Simulation summary

Ge2SSe in Pmn21, -1.5% uniaxial strain along [100] by rev-vdW-DF2 -> longest center-to-vertex distance in the S coordination polyhedron 2.478 angstrom, ⟨ε_⊥⟩ 0.865 %
HfZr3Si4 in Pm by SevenNet-0 (machine-learned potential) -> enthalpy of formation -0.91 eV per atom
PdNiSi in P3m1, +1% strain applied along the [1-100] axis by AM05+SOC -> density of states within about 0.2 eV of the Fermi energy 0.504 states/eV per atom
MnFe6Pt2Pd in P4mm, +0.5% strain applied along the [001] axis by DFT-PBEsol -> lattice parameter a 2.700 angstrom, c 16.90 angstrom, ρ_calc 11.95 g/cm^3, ⟨d_NN⟩ 2.525 angstrom, shortest bond length from Mn to its first coordination sphere 2.396 angstrom, longest center-to-vertex distance in the Mn coordination polyhedron 2.397 angstrom